First-principles data

According to DFT-r2SCAN, GaAl2N3 (P-3m1) (under +2.4% shear between [0001] and [1-100]) has a lowest zone-centre optic mode frequency (negative when imaginary) of 150.5 1/cm, an average lattice thermal conductivity at room temperature of 21.42 W m-1 K-1, a basal-plane (⊥ c) lattice thermal conductivity at room temperature of 22.99 W m-1 K-1, a c-axis component of the lattice thermal conductivity tensor at room temperature of 18.28 W m-1 K-1 and a mean κ_lat of the monoisotopic crystal at room temperature of 21.56 W m-1 K-1.

According to DFT-r2SCAN, PtPdZn (I4mm) has an ab-plane electron-phonon resistivity at room temperature of 3.346 uOhm cm, a c-axis resistivity due to electron-phonon scattering at room temperature of 5.398 uOhm cm, an EPC constant λ of 0.173 and an electronic mean free path at room temperature of 24.18 nm.

At the r2SCAN+D3(BJ)+SOC level, Ba2SrO3 (Cmcm) (P = 4.5 GPa) shows a volume of 18.1 Å³/atom.

According to DFT-PBEsol, AuCu4Sb (F-43m) has a density of states within about 0.2 eV of the Fermi energy of 0.232 states/eV per atom.

At the DFT-HSE06 level, Rb2HOBr (P21/m) shows a formation energy per atom of -1.57 eV per atom.

According to DFT-r2SCAN, KBe4As3 (P4/mmm) has an a-axis length of 3.767 Å, a unit-cell parameter c of 9.828 Å, a crystallographic density Dx of 3.571 g/cm^3 and an average nearest-neighbor distance of 2.420 Å.

Experimentally, unstrained ZnGa2O4 (spinel, Fd-3m) has a refractive index of 1.948 (single crystal, at 600 nm, ellipsometry). At the HSE06+BSE level, ZnGa2O4 (Cmcm) (lattice fixed to that of ZnAl2O4) shows a refractive index n at 589 nm with electron-hole interaction of 1.981.

At the rVV10 level, Co2PdPtNi8 (C2/m) shows a density of states within about 0.4 eV of the Fermi energy of 1.400 states/eV per atom, a spin polarization P close to the Fermi level of -64.61 % and a highest spin magnetic moment among all atomic sites of 1.775 Bohr magnetons.

According to DFT-r2SCAN, Sr2PdGe (Amm2) (lattice fixed to that of Ba2PdGe) has an EPC constant λ of 0.661 and an electronic mean free path at room temperature of 2.684 nm.

According to HSE06+D3, Br2ICl (C2/m) (+1.5% biaxial strain in the (001) plane) (remark: without LO-TO splitting) has a highest Γ-point phonon frequency of 278 1/cm.

At the DFT-PBEsol level, PdAg2 (P-3m1) shows a density of states within about 0.2 eV of the Fermi energy of 0.393 states/eV per atom.

At the DFT-PBEsol level, BaPt2Ni (R-3m) shows a lowest zone-centre optic mode frequency (negative when imaginary) of 32.73 1/cm, an ab-plane electron-phonon resistivity at room temperature of 9.254 uOhm cm, a c-axis resistivity due to electron-phonon scattering at room temperature of 147.0 uOhm cm, an EPC constant λ of 0.292 and an electronic mean free path at room temperature of 10.07 nm.

According to MACE-MPA-0 (machine-learned potential), YTi2Al4 (I4/mmm) has a lowest zone-centre optic mode frequency (negative when imaginary) of 111.4 1/cm.

At the rev-vdW-DF2 level, AgZnGaS3 (Cm) shows a CBM effective mass of 0.14 m_0.

At the PET-OMat-S (machine-learned potential) level, ScMgLa2 (Pmm2) (remark: without LO-TO splitting) shows a highest Γ-point phonon frequency of 189 1/cm.

According to Stillinger-Weber (force field), ordered Cd0.25Hg0.5Zn0.25Te (P-4m2) has an elastic stiffness c44 of 18.82 GPa, a Poisson's ratio (Voigt–Reuss–Hill average) of 0.334, a longitudinal acoustic velocity (polycrystalline average) of 3.100 km/s, a transverse sound velocity vt of the polycrystalline aggregate of 1.548 km/s and a Debye characteristic temperature from elastic data of 162.3 K.

According to DFT-HSE06, RuPt (P4/mmm) (under +5.4% shear between [100] and [001]) has a density of states within about 0.2 eV of the Fermi energy of 1.074 states/eV per atom, an average Fermi velocity of 5.555 10⁵ m/s, an elastic strain energy of 26.56 meV/atom and a shear stress of 11.07 GPa.

At the PET-OMat-S (machine-learned potential) level, Sr2ZrFeO6 (Fm-3m) shows a volume of 13.1 Å³/atom.

At the PET-OMat-S (machine-learned potential) level, YCo2NiB (P4/mmm) shows a K0 of 157 GPa.

At the DFT-HSE06 level, AgAuAlAsS4 (P1) (remark: doubtful: it relaxed to a cell whose proportions differ from the given one's by over 8%) shows a calculated bandgap of 2.75 eV.

According to DFT-PBEsol, PtHgS2 (P3m1) has a formation energy per atom of -0.28 eV per atom.

According to AM05+U, Sc2SbSe (R-3m) has a density of states within about 0.2 eV of the Fermi energy of 0.482 states/eV per atom and an average Fermi velocity of 4.851 10⁵ m/s.

At the PET-OMat-S (machine-learned potential) level, PdPt5Ag2 (Immm) shows a lowest zone-centre optic mode frequency (negative when imaginary) of 70.18 1/cm.

At the AM05 level, Cd5ZnS2Te4 (P3m1) (remark: doubtful: the gap is so narrow that the bands may be inverted) shows a CBM effective mass of 0.07 m_0.